DFT results

| Formula | Case | Method | Remark | Result |
|---|---|---|---|---|
| amorphous InGaZnO4 | O atom (bonded to 2 In and 1 Zn; 3.15 Å from the defect) at interstitial H (charge +1; as a hydroxyl; nearest metals Zn at 2.2 Å, Zn at 2.4 Å, Zn at 2.7 Å, In at 2.7 Å and In at 2.9 Å) | r2SCAN meta-GGA | such values missed their lab check; a learned potential made the glass | quadrupole coupling C_Q of ¹⁷O 3.03 MHz; field-gradient asymmetry η 0.25 |
| In-Ga-Zn oxide (amorphous, 4:2:3 metal atomic ratio) | O atom (bonded to 1 In and 2 Zn; 3.65 Å from the defect) at an O vacancy holding one H (charge -1; as H on metal; the missing O was bonded to 3 In and 1 Zn; nearest metals In at 2.2 Å, In at 2.2 Å, Zn at 2.3 Å, In at 2.3 Å and Ga at 3.2 Å) | LAK on r2SCAN geometries | such values missed their lab check; a learned potential made the glass; it may ionize in a larger cell; metals trap two of the electrons, and in HSE06 such forms are almost never as stable as charge +1 | quadrupole coupling C_Q of ¹⁷O 3.78 MHz |